First-principles data

formula	case	theory	result
free pair of neutral yttrium and molybdenum atoms	lowest electronic state found, spin-unrestricted	scalar-relativistic r²SCAN	expectation value of S² (0.7 Å apart) 0.75; expectation value of S² (0.8 Å apart) 0.75; expectation value of S² (0.9 Å apart) 0.76; expectation value of S² (1 Å apart) 0.76; expectation value of S² (1.1 Å apart) 0.75; expectation value of S² (1.2 Å apart) 0.75
an isolated pair of neutral C and Te atoms	lowest electronic state found, spin-unrestricted	scalar-relativistic r²SCAN	expectation value of S² (1.6 Å apart) 0.00; expectation value of S² (1.8 Å apart) 0.00
an isolated pair of neutral He and Tl atoms	lowest electronic state found, spin-unrestricted	scalar-relativistic r²SCAN	expectation value of S² (2.4 Å apart) 0.75; expectation value of S² (2.6 Å apart) 0.75; expectation value of S² (2.8 Å apart) 0.75
free pair of neutral boron and lead atoms	lowest electronic state found, spin-unrestricted	scalar-relativistic r²SCAN	expectation value of S² (0.5 Å apart) 0.75; expectation value of S² (0.6 Å apart) 0.76; expectation value of S² (0.7 Å apart) 0.76; expectation value of S² (0.8 Å apart) 0.75; expectation value of S² (0.9 Å apart) 0.75; expectation value of S² (1 Å apart) 0.75
free pair of neutral potassium and gallium atoms	lowest electronic state found, spin-unrestricted	scalar-relativistic r²SCAN	expectation value of S² (1.8 Å apart) 2.02; expectation value of S² (2 Å apart) 2.01; expectation value of S² (2.2 Å apart) 2.01; expectation value of S² (2.4 Å apart) 2.01; expectation value of S² (2.6 Å apart) 2.01; expectation value of S² (2.8 Å apart) 2.01
free pair of neutral selenium and cesium atoms	lowest electronic state found, spin-unrestricted	scalar-relativistic r²SCAN	expectation value of S² (1.3 Å apart) 0.75; expectation value of S² (1.4 Å apart) 0.75; expectation value of S² (1.5 Å apart) 0.75; expectation value of S² (1.6 Å apart) 0.75; expectation value of S² (1.8 Å apart) 0.75; expectation value of S² (2 Å apart) 0.75
free pair of neutral gallium and lutetium atoms	lowest electronic state found, spin-unrestricted	scalar-relativistic r²SCAN	expectation value of S² (2.4 Å apart) 2.18
free pair of neutral fluorine and chlorine atoms	lowest electronic state found, spin-unrestricted	scalar-relativistic r²SCAN	expectation value of S² (0.35 Å apart) 2.00; expectation value of S² (0.4 Å apart) 0.35; expectation value of S² (0.45 Å apart) 0.23; expectation value of S² (0.5 Å apart) 0.00; expectation value of S² (0.6 Å apart) 0.00; expectation value of S² (0.7 Å apart) 0.00
an isolated pair of neutral Ga atoms	lowest electronic state found, spin-unrestricted	scalar-relativistic r²SCAN	expectation value of S² (1.2 Å apart) 2.01; expectation value of S² (1.3 Å apart) 2.01; expectation value of S² (1.4 Å apart) 2.01; expectation value of S² (1.5 Å apart) 2.01; expectation value of S² (1.6 Å apart) 2.01; expectation value of S² (1.8 Å apart) 2.01
free pair of neutral oxygen and calcium atoms	lowest electronic state found, spin-unrestricted	scalar-relativistic r²SCAN	expectation value of S² (1.4 Å apart) 0.00; expectation value of S² (1.5 Å apart) 0.00
free pair of neutral oxygen and hafnium atoms	lowest electronic state found, spin-unrestricted	scalar-relativistic r²SCAN	expectation value of S² (0.2 Å apart) 0.00; expectation value of S² (0.25 Å apart) 0.00; expectation value of S² (0.3 Å apart) 0.00; expectation value of S² (0.35 Å apart) 0.00; expectation value of S² (0.4 Å apart) 2.00; expectation value of S² (0.45 Å apart) 2.00
free pair of neutral manganese and nickel atoms	lowest electronic state found, spin-unrestricted	scalar-relativistic r²SCAN	expectation value of S² (0.25 Å apart) 3.76; expectation value of S² (0.3 Å apart) 3.77; expectation value of S² (0.35 Å apart) 3.76; expectation value of S² (0.4 Å apart) 3.76; expectation value of S² (0.45 Å apart) 0.75; expectation value of S² (0.5 Å apart) 3.76
free pair of neutral selenium and antimony atoms	lowest electronic state found, spin-unrestricted	scalar-relativistic r²SCAN	expectation value of S² (0.3 Å apart) 0.79; expectation value of S² (0.35 Å apart) 0.76; expectation value of S² (0.4 Å apart) 0.75; expectation value of S² (0.45 Å apart) 1.79; expectation value of S² (0.5 Å apart) 3.75; expectation value of S² (0.6 Å apart) 3.76
free pair of neutral phosphorus and cesium atoms	lowest electronic state found, spin-unrestricted	scalar-relativistic r²SCAN	expectation value of S² (0.6 Å apart) 2.01; expectation value of S² (0.7 Å apart) 6.01; expectation value of S² (0.8 Å apart) 6.02; expectation value of S² (0.9 Å apart) 6.02; expectation value of S² (1 Å apart) 6.02; expectation value of S² (1.1 Å apart) 0.00
free pair of neutral manganese and cadmium atoms	lowest electronic state found, spin-unrestricted	scalar-relativistic r²SCAN	expectation value of S² (1.3 Å apart) 8.76; expectation value of S² (1.4 Å apart) 4.24; expectation value of S² (1.5 Å apart) 9.13; expectation value of S² (1.6 Å apart) 9.06; expectation value of S² (1.8 Å apart) 9.02; expectation value of S² (2 Å apart) 9.03
an isolated pair of neutral As and Y atoms	lowest electronic state found, spin-unrestricted	scalar-relativistic r²SCAN	expectation value of S² (0.7 Å apart) 2.00; expectation value of S² (0.8 Å apart) 2.00; expectation value of S² (0.9 Å apart) 2.00; expectation value of S² (1 Å apart) 2.01; expectation value of S² (1.1 Å apart) 2.01; expectation value of S² (1.2 Å apart) 2.00